Calculated properties

formula	space group	system	theory	remark	result
diamond cubic Si	Fd-3m	C on Si's site next to interstitial C, charge 0, D2d symmetry, local vibrational mode: the 3rd highest of 3	r2SCAN	the ground state's spin is unsure	isotope shift of the harmonic wavenumber (¹³C in place of ¹²C at both of the defect's C) -10.7 cm-1
BH3 on the bare rhodium (111) surface	-	molecular adsorption, coverage 1.01 nm⁻²	RPBE	-	shortest bond from adsorbate B to surface Rh 2.12 Å
gaseous P(NMe2)2	-	name: bis(dimethylamido)phosphorus	PBE0-D3(BJ)//ωB97X-D3(BJ)	not checked against measurements	vertical ionization energy 6.13 eV; adiabatic ionization energy 5.55 eV; adiabatic electron affinity 0.50 eV; anion vertical detachment energy 0.93 eV
gaseous SiH2(OH2)⁺	-	doublet, cation of: aquadihydridosilicon	ωB97X-D3(BJ)	-	Si-H distance (center to ligand) 1.477 Å; Si-O distance 1.849 Å; H-Si-H angle 118 degrees; H-Si-O angle 98 degrees
gaseous hexafluoroacetylacetone (enol) (Hhfac)	-	C atom (bonded to 3 F and C; C-F 1.34 Å, C-C 1.52 Å), gas phase, single molecule	PBEsol ΔSCF on r2SCAN+rVV10 geometries	-	core-level C 1s binding energy (from the vacuum level, calibrated to one measured line) 298.89 eV; core-level C 1s binding-energy shift (relative to C bonded to 4 H in gaseous CH4) 8.05 eV
adsorbed Si2H6 on amorphous InGaZnO4 at an OH coverage of 6.9 groups per nm²	-	molecular adsorption, coverage 0.86 nm⁻²	r2SCAN+rVV10	one small patch, and a learned potential made the glass; the surface is metastable, as it has a lower form; at best metastable, as a reacted form is lower in r2SCAN+rVV10	shortest nonbonded distance from adsorbate H to surface Ga 2.54 Å; largest change in Si-H bond length on adsorption 0.008 Å; largest change in Si-Si bond length on adsorption 0.002 Å
gas-phase reaction InH2(OH) → InH(OH) + H	-	-	a collision-limit estimate on CCSD(T)//PBE0-D3(BJ)	not checked against measurements	log10 of an upper bound on the high-pressure rate constant in s⁻¹ (200 °C) -15.7; log10 of an upper bound on the high-pressure rate constant in s⁻¹ (300 °C) -10.1; log10 of an upper bound on the high-pressure rate constant in s⁻¹ (400 °C) -6.1
gas-phase reaction Hf(tBu)(OMe)3 → Hf(OMe)3 + tBu	-	-	a collision-limit estimate on ωB97M-V//PBE0-D3(BJ)	not checked against measurements	log10 of an upper bound on the high-pressure rate constant in s⁻¹ (200 °C) -8.7; log10 of an upper bound on the high-pressure rate constant in s⁻¹ (300 °C) -3.4; log10 of an upper bound on the high-pressure rate constant in s⁻¹ (400 °C) 0.3